[r2SCAN meta-GGA] V10Si6B (space group P-31m): electrons per atom (filled shells, V 3d) = 4.1, band centre from the Fermi level (filled shells, V 3d) = -2.19 eV, electrons per atom (filled shells, Si 3p) = 3.0, band centre from the Fermi level (filled shells, Si 3p) = -3.91 eV, electrons per atom (filled shells, B 2p) = 2.6, band centre from the Fermi level (filled shells, B 2p) = -3.35 eV
[r2SCAN meta-GGA] rhombohedral Mg2InCr3S8 (space group R-3m): electrons per atom (filled shells, In 5s) = 0.9, band centre from the valence band top (filled shells, In 5s) = -6.19 eV, electrons per atom (filled shells, In 5p) = 1.6, electrons per atom (filled shells, Cr 3d) = 4.6, band centre from the valence band top (filled shells, Cr 3d) = -1.82 eV, electrons per atom (filled shells, S 3p) = 4.9